YTiCo [P4/nmm] | r2SCAN | 400–700 nm absorption cross section per volume of a sphere in water in the small-particle limit 12 μm²/μm³ | 700–1350 nm absorption cross section per volume of a sphere in water in the small-particle limit 5.1 μm²/μm³
AgCuSrAs2 [P4/nmm] | r2SCAN | 400–700 nm absorption cross section per volume of a sphere in water in the small-particle limit 16 μm²/μm³ | 700–1350 nm absorption cross section per volume of a sphere in water in the small-particle limit 9.2 μm²/μm³
PtPdMg6 [R-3m] | r2SCAN | 400–700 nm absorption cross section per volume of a sphere in water in the small-particle limit 21 μm²/μm³ | 700–1350 nm absorption cross section per volume of a sphere in water in the small-particle limit 4.0 μm²/μm³
Sn3BiTe4 [R-3m] | r²SCAN+rVV10 | 400–700 nm absorption cross section per volume of a sphere in water in the small-particle limit 8.6 μm²/μm³ | 700–1350 nm absorption cross section per volume of a sphere in water in the small-particle limit 2.3 μm²/μm³
Al2CeGe2 [P-3m1] | r2SCAN | 400–700 nm absorption cross section per volume of a sphere in water in the small-particle limit 11 μm²/μm³ | 700–1350 nm absorption cross section per volume of a sphere in water in the small-particle limit 7.3 μm²/μm³
MgZn2-type Re2Tm | r2SCAN | 400–700 nm absorption cross section per volume of a sphere in water in the small-particle limit 13 μm²/μm³ | 700–1350 nm absorption cross section per volume of a sphere in water in the small-particle limit 3.4 μm²/μm³
TaZr2HfN [P4/mmm] | r2SCAN | 400–700 nm absorption cross section per volume of a sphere in water in the small-particle limit 15 μm²/μm³ | 700–1350 nm absorption cross section per volume of a sphere in water in the small-particle limit 4.5 μm²/μm³
CaRaAs2 [P-6m2] | r²SCAN+rVV10 | 400–700 nm absorption cross section per volume of a sphere in water in the small-particle limit 4.5 μm²/μm³ | 700–1350 nm absorption cross section per volume of a sphere in water in the small-particle limit 0.78 μm²/μm³
Au8Pt [I4/mmm] | r2SCAN | 400–700 nm absorption cross section per volume of a sphere in water in the small-particle limit 25 μm²/μm³ | 700–1350 nm absorption cross section per volume of a sphere in water in the small-particle limit 3.8 μm²/μm³
La6CoIn2 [C2/m] | r2SCAN | 400–700 nm absorption cross section per volume of a sphere in water in the small-particle limit 17 μm²/μm³ | 700–1350 nm absorption cross section per volume of a sphere in water in the small-particle limit 4.9 μm²/μm³
Hf2CrAl3 [P63/mmc] | r2SCAN | 400–700 nm absorption cross section per volume of a sphere in water in the small-particle limit 13 μm²/μm³ | 700–1350 nm absorption cross section per volume of a sphere in water in the small-particle limit 4.1 μm²/μm³
SnAg5Mg6 [Immm] | r2SCAN | 400–700 nm absorption cross section per volume of a sphere in water in the small-particle limit 10 μm²/μm³ | 700–1350 nm absorption cross section per volume of a sphere in water in the small-particle limit 2.8 μm²/μm³